Computed values

LiNbO3-type zinc tin trioxide by an optimally tuned hybrid (PBE-based) => short-range HFX fraction αSR (tuned) 24.5 %, ⟨r²⟩ − ⟨r⟩² of the Wannier function used for tuning 0.96 Å²
KBi2CuS4 (space group Cmc21) by an optimally tuned hybrid (PBE-based) => short-range HFX fraction αSR (tuned) 24.0 %, ⟨r²⟩ − ⟨r⟩² of the Wannier function used for tuning 2.23 Å²